Calculations on F⁻-induced Si–N bond scission in Si(NH2)2(OH)-NHSiH3 (a cluster representing silicon nitride) in water (6 additional explicit water molecules, 1 M etchant, associative mechanism) with r2SCAN-D4/SMD//B3LYP-D4 (remark: this method missed its lab check; ωB97M-V's Si-N barriers are far below those from measured etch rates) yield a free energy of activation ΔG_act (25 °C, max. rise from reactants or any prior minimum) of 43.3 kJ/mol and a log10(k_Eyring/s⁻¹) per bond at 25 °C with 1 mol/L etchant of 5.2.

Calculations on an ordered monolayer of the carboxylic acid C7H6O2 (R-COOH → RCOO* + ½ H2, R = phenyl) on uncoated NiAl(110) substrate (coverage 3.46 molecules nm⁻², 2 per surface cell) with r2SCAN+rVV10 on rev-vdW-DF2 geometries (remark: not checked against measurements) yield a reaction energy per molecule relative to the uncoated surface and gas-phase molecules (negative = favorable) of -1.84 eV and a work function of the bare surface of 4.86 eV.

Calculations on the gas-phase oxidative addition CuCp + H2O → CuHCp(OH) with ωB97X-D3(BJ) yield an entropy of the singlet transition state relative to the separated reactants at 298 K and 1 bar of -124.2 J/(mol K) and a zero-point vibrational energy contribution to the enthalpy of activation from separated reactants along the singlet path of -3.9 kJ/mol.

Calculations on silver incorporated on the zirconium sublattice (Ag_Zr) in baddeleyite (zirconium dioxide) (total magnetic moment 0 μB for q = -1 and 1 μB for q = -2) with HISS (remark: such values missed their lab check) yield a classical (Franck-Condon) emission energy for radiative electron capture at charge -1 of 2.34 eV and a vertical photoionisation energy for electron release from charge state -2 of 5.06 eV.

With HISS, we obtain for a Si vacancy with added 3 H near the interface of SiO2 on the polar faces of 4H-SiC (0.7 Å into the 4H-SiC from its (0001) silicon-face interface with SiO2 (interface 1)) (remark: one site in one model; the defect moves or rebonds away from this site; includes a wider rearrangement of the stack; not checked against measurements) an Eb relative to 3 free H atoms (positive if bound), at fixed charge q = +1 of 9.30 eV and an Eb relative to 3 free H atoms (positive if bound), at fixed charge q = 0 of 12.00 eV.

With DFT-r2SCAN, we obtain for an additional C atom in a-TiN (one cell, lowest-energy site, 5 × Ti at 2.00, 2.11, 2.12, 2.16, 2.51 Å, zero-point energy not included) (remark: not checked against measurements; a site's energy may be too low, if the glass itself settled; a most stable site has a host atom moved to another place, and a lower one may have been missed; a learned potential made the glass) a per-atom solution energy at the ground-state site, relative to diamond of -0.65 eV.

Calculations on tetragonal (P42/nmc) Hf0.25Zr0.75O2 with Ge on 3.12% of the cation sites (stress-free, one quasi-random Zr24Hf7GeO64 cell) with r2SCAN+rVV10 yield a mean bond distance of O to its bonded neighbours of 2.126 angstrom.

With optB88-vdW//rev-vdW-DF2, we obtain for the SiH3SiH2SiH2 adsorbate on the Si termination of CoSi2(111) with an existing CO adlayer (3.6 CO nm⁻²) (lateral cell area: 1.12 nm²) (remark: the same calculation in rev-vdW-DF2 missed its lab check on clean surfaces; a pose with a barely broken bond is lower; an adsorbed state may be short-lived) an adsorption energy relative to that on the clean surface (positive = destabilized) of 0.27 eV.

Calculations on potassium incorporated on the germanium sublattice (K_Ge) in rutile germania (Δμi = 0 for all elements, relative to the elemental phases) with r2SCAN with HSE06 band edges + a polaron self-interaction correction (remark: not converged with the cell's size; not checked against measurements) yield a formation energy with the Fermi level at midgap of 9.78 eV and a thermodynamically stable charge state at EF = E_VBM + Eg/2 of -2 e.

Calculations on zb-AlN:Mg,Sn with Mg on 16.7% and Sn on 16.7% of cation sites (σ = 0, single SQS configuration, Al32Mg8Sn8N48) with r2SCAN+rVV10 yield a cell volume divided by the number of cation sites of 22.89 Å3.

Calculations on the band of the Ru-O stretch of O bonded to Ru (one mode per cell) at the reacting site after the step RuO4 → RuO3* + O* on clean (111) surface of copper (A_cell = 0.9 nm²) with r2SCAN+rVV10 (remark: such values missed their lab check in r2SCAN+rVV10; the product may have lower forms) yield a harmonic frequency of 933 cm⁻¹.

With DD-PBE0 on HSE06 geometries, we obtain for a calcium–fluorine defect pair (Ca_Hf–F_O) in m-hafnia (charge 0, spin 1/2, on the O site with 3 Hf at a mean 2.08 Å, about C1 symmetry, nucleus: Hf with 7 O at 2.04 to 2.26 Å, 4.01 Å from the atom with the most spin) (remark: this charge is never the stable one) a net spin within the atom's Voronoi cell of 0.006 electrons.